Relaxed structures from a DFT study of Mg substituting for Cu at the (112)[1-10] symmetric tilt grain boundary in θ-CuAl2

They can include metastable forms and reference structures, such as a clean host or a free molecule. Learned potentials proposed many of the starting structures, and made any amorphous part.

A slab (Al92Cu45Mg), relaxed in r2SCAN with the first 26 atoms held:
138
Lattice="8.4873 4.8752 0 0 9.7504 0 0 0 36.73" pbc="T T F"
Al 4.653 9.861 16.33
Cu 5.326 12.283 16.344
Cu 1.134 2.365 16.442
Cu 1.128 7.278 16.404
Cu 5.34 7.372 16.353
Al 7.498 8.501 16.944
Al 7.402 13.268 17.236
Al 3.289 3.054 17.622
Al 3.202 7.982 17.62
Al 0.022 5.878 18.091
Al 8.321 5.877 18.073
Cu 2.542 5.522 18.235
Cu 2.274 10.495 18.33
Al 5.314 6.227 18.544
Cu 5.461 8.673 18.502
Al 5.428 11.358 18.605
Al 1.071 3.484 19.176
Al 1.094 8.432 19.334
Cu 7.394 7.242 19.864
Cu 7.496 12.094 19.878
Cu 3.29 2.313 19.969
Cu 3.291 7.186 19.957
Al 6.75 4.679 20.083
Al 3.899 9.619 20.14
Al 6.899 9.654 20.135
Al 3.986 4.658 20.159
Al 2.88 8.404 6.342
Al 3.203 3.471 6.938
Mg 5.378 7.665 7.003
Cu 3.179 6.096 7.056
Al 7.61 6.146 7.586
Al 7.249 10.993 7.559
Al 1.149 4.952 7.675
Al 5.2 4.98 7.758
Cu 1.068 7.385 7.797
Cu 1.173 2.528 7.942
Al 1.563 9.882 7.949
Cu 5.247 12.302 7.935
Al 4.321 10.072 8.023
Al 7.453 13.434 8.618
Al 7.475 8.587 8.695
Al 3.225 7.435 9.201
Al 3.209 2.447 9.519
Cu 5.314 8.627 9.947
Cu 1.129 3.791 10.026
Cu 5.303 3.806 10.042
Al 0.312 6.207 10.029
Al 6.053 6.263 10.04
Cu 1.046 8.593 10.026
Al 0.319 1.358 10.099
Al 6.049 11.095 10.067
Al 3.207 5.136 10.659
Al 3.187 9.805 10.699
Al 7.425 8.584 11.447
Al 7.426 13.456 11.441
Al 1.86 2.52 12.119
Cu 1.079 4.951 12.11
Cu 5.312 4.978 12.132
Al 1.847 7.387 12.093
Al 4.547 7.418 12.09
Cu 1.067 9.816 12.11
Cu 5.316 9.835 12.126
Al 4.568 12.287 12.13
Al 7.435 6.23 12.744
Al 7.435 11.1 12.75
Al 3.196 4.887 13.527
Al 3.195 9.725 13.515
Cu 1.065 1.267 14.18
Al 0.255 3.648 14.158
Al 6.096 3.711 14.213
Cu 1.056 6.149 14.178
Cu 5.32 6.178 14.214
Al 0.269 8.526 14.169
Al 6.081 8.587 14.222
Cu 5.315 11.034 14.225
Al 3.189 2.529 14.852
Al 3.191 7.407 14.86
Al 7.439 5.954 15.541
Al 7.449 10.953 15.559
Al 1.782 4.775 16.07
Al 1.815 9.682 16.087
Al 4.594 4.948 16.241
Al 1.145 1.104 20.708
Al 1.187 5.895 20.693
Al 5.376 7.29 21.394
Al 5.403 12.125 21.387
Cu 7.51 6.039 22.041
Al 2.466 3.542 22.136
Cu 3.276 6.016 22.137
Al 2.489 8.416 22.136
Al 8.303 8.425 22.086
Cu 7.552 10.93 22.09
Al 8.313 13.328 22.069
Cu 3.271 10.902 22.158
Al 5.395 4.735 22.74
Al 5.397 9.607 22.741
Al 1.136 1.23 23.54
Al 1.155 6.108 23.551
Cu 7.524 4.836 24.132
Al 6.742 7.263 24.15
Cu 7.527 9.707 24.149
Al 6.742 12.141 24.149
Cu 3.245 4.812 24.217
Cu 3.245 9.691 24.222
Al 4.003 2.394 24.256
Al 4.002 7.268 24.252
Al 1.147 3.57 24.908
Al 1.148 8.45 24.906
Al 5.361 4.92 25.488
Al 5.361 9.794 25.486
Al 8.35 6.106 26.234
Cu 7.503 8.461 26.219
Al 8.347 10.981 26.244
Cu 7.504 13.341 26.209
Cu 3.23 3.638 26.36
Al 2.529 6.094 26.35
Cu 3.235 8.514 26.361
Al 2.533 10.968 26.356
Al 5.31 7.292 26.992
Al 5.311 12.174 26.991
Al 1.042 3.644 27.783
Al 6.483 5.003 27.849
Al 1.042 8.519 27.777
Al 6.467 9.878 27.849
Cu 7.358 7.357 28.541
Cu 7.359 12.228 28.536
Cu 3.261 2.388 28.595
Al 3.439 4.829 28.607
Cu 3.259 7.264 28.593
Al 3.431 9.702 28.619
Al 1.006 1.218 28.954
Al 1.01 6.095 28.954
Cu 5.367 3.725 29.607
Cu 5.364 8.601 29.613
Al 5.342 6.229 29.932
Al 5.34 11.105 29.939
Al 7.641 4.583 30.194
Al 7.639 9.472 30.19
